bare W(110) vs. amorphous Si$_3$N$_4$, NH$_2$ and NH densities 4.3 and 4.3 nm⁻², initial uptake of HfCl4 after the inhibitor trimethylamine (100 Pa; a layer with a one-molecule gap in each cell wherever it stays), P$_{prec}$ = 10 Pa; transition-state theory on rev-vdW-DF2//r2SCAN+rVV10 (no better than guessing on published processes) (remark: this method missed its lab check on sticking probabilities; first steps on ideal surfaces, not a film's selectivity; one patch of a glass that a learned potential made; the limits are for a further step that takes 1 s or no time; the slab has a lower form; this approach missed its lab check on selectivity; uptake on Si3N4 may be too high; uptake on W(110) is rough); minimum log10 ratio of the uptake rate on W(110) to that on Si$_3$N$_4$ at 150 °C -1.6; minimum log10 ratio of the uptake rate on W(110) to that on Si$_3$N$_4$ at 250 °C -4.8; minimum log10 ratio of the uptake rate on W(110) to that on Si$_3$N$_4$ at 350 °C -6.8; upper limit of the log10 uptake-rate ratio W(110)/Si$_3$N$_4$ at 150 °C 0.0; upper limit of the log10 uptake-rate ratio W(110)/Si$_3$N$_4$ at 250 °C 0.0; upper limit of the log10 uptake-rate ratio W(110)/Si$_3$N$_4$ at 350 °C 0.0